DFT results

r2SCAN meta-GGA run on tetragonal Cu2 Hg1 S4 Si1 [#121] finished: D_calc = 5.232 g/cc, avg. NN distance rNN = 2.240 Å, lattice parameter along the a axis = 5.467 Å, unit cell dimension c = 10.28 Å, Si-site bond length averaged over the 4 nearest neighbours = 2.148 Å [experimental value: Cu2 Hg1 S4 Si1 (orthorhombic, Pmn21): density 5.2271 g/cm³ (X-ray density)]
PET-OMat-S (machine-learned potential) run on tetragonal Co1 Cu2 In1 Se4 [#121] finished: incompressibility = 67 GPa
DFT (PBEsol) run on tetragonal B1 Ca1 Pt3 [#99] finished: C33 = 240.4 GPa, C44 = 16.24 GPa, free-carrier plasma energy averaged over all directions = 4.394 eV, in-plane Drude plasma frequency = 4.276 eV, c-axis Drude plasma frequency = 4.621 eV, mean ρ0 × λ over crystal directions = 15.53 10⁻¹⁶ Ω m²
r2SCAN meta-GGA run on hexagonal B1 C1 Na1 [#194], +3% (0001) biaxial strain, out-of-plane dimension fixed finished: static dielectric constant = 11.4
DFT-LDA run on trigonal H6 K2 Sn1 [#164] finished: calculated band gap = 0.50 eV
DFT (PBEsol) run on trigonal La3 Lu1 S6 [#156] finished: reciprocal of the direction-averaged inverse hole effective mass = 0.474 m_0, G_VRH = 18.90 GPa, modulus of elasticity (Hill average) = 51.68 GPa, C11 = 101.9 GPa, C12 = 70.56 GPa
HSE06 hybrid DFT run on tetragonal Co1 Cu1 Sn4 [#123] finished: incompressibility = 86 GPa
r2SCAN meta-GGA run on monoclinic Al2 As1 In2 N3 [#8] finished: As-site bond length averaged over the 4 nearest neighbours = 2.377 Å
HSE06+D3 run on CaAgSeCl [R-3m], -1.5% biaxial strain in the (0001) plane finished: lattice parameter along the a axis = 4.208 Å, unit cell dimension c = 38.35 Å, D_calc = 4.444 g/cc, avg. NN distance rNN = 2.731 Å, d_min(Se–first shell) = 2.698 Å, largest Se–ligand distance in the first coordination shell = 2.942 Å
r²SCAN+D4 run on triclinic As2 O1 S2 [#1] (remark: doubtful: it includes the strain energy of another functional's geometry) finished: ΔEf = -0.54 eV atom⁻¹
DFT-LDA run on trigonal Be1 Mg2 Te6 Zn3 [#156] (remark: doubtful: it includes the strain energy of another functional's geometry) finished: ΔEf = -0.48 eV atom⁻¹
DFT (PBEsol) run on orthorhombic Co1 Cu1 Ni1 [#44] finished: calculated band gap = 0.00 eV
DFT (PBEsol) run on rhombohedral Cd2 Mg3 S1 Se4 [#160] finished: lowest zone-centre optic mode frequency (negative when imaginary) = 26.16 cm^-1
r2SCAN meta-GGA run on cubic Co7 Ir1 [#225] finished: DOS near EF (about ±0.2 eV) = 0.720 states/eV per atom, spin polarisation of the electronic states near the Fermi level = -54.63 %, highest spin moment of any atom = 1.996 Bohr magnetons
DFT-LDA run on monoclinic P2 Si1 Sn1 [#8] (remark: doubtful: it includes the strain energy of another functional's geometry) finished: ΔEf = 0.00 eV atom⁻¹
DFT (PBEsol) run on Co2Fe3 [C2/m] finished: magnetic moment per atom = 2.22 μB/atom
HSE06 hybrid DFT run on rhombohedral Ba4 Ca1 S5 [#166] finished: ΔEf = -2.29 eV atom⁻¹
r²SCAN+SOC run on CsRbTeF6 [P3], +0.5% biaxial strain in the (0001) plane finished: total energy per atom referenced to zero strain = 0.123 meV atom⁻¹, average in-plane normal stress (+ tensile, − compressive) = 0.211 GPa
BEEF-vdW run on monoclinic Ag2 Pd3 Pt3 [#12] finished: mean atomic volume = 16.3 Å^3/atom
DSH run on rhombohedral cadmium cyanamide [#166] finished: calculated band gap = 4.36 eV
HSE06 hybrid DFT run on rhombohedral Cd1 Mg1 S1 Te1 [#160] finished: calculated smallest direct gap = 1.591 eV
r2SCAN meta-GGA run on CsRb3Ni2O4 [Amm2] finished: ΔEf = -1.30 eV atom⁻¹
r2SCAN meta-GGA run on orthorhombic In3 La6 Tl1 [#25] finished: D_calc = 7.066 g/cc, avg. NN distance rNN = 3.145 Å, lattice parameter along the a axis = 5.303 Å, cell length b = 8.275 Å, unit cell dimension c = 7.403 Å, average distance between In and its 9 nearest neighbours = 3.372 Å
PET-OMat-S (machine-learned potential) run on tetragonal Ge1 Ir1 Si1 Ti1 [#99] finished: mean atomic volume = 14.8 Å^3/atom